Computed values

In5AlN3As3 in P3m1 / SevenNet-0 (machine-learned potential) / single-crystal elastic constant C11 -25.13 GPa / single-crystal elastic constant C12 159.5 GPa / single-crystal elastic constant C13 55.56 GPa / single-crystal elastic constant C33 117.5 GPa / single-crystal elastic constant C44 7.96 GPa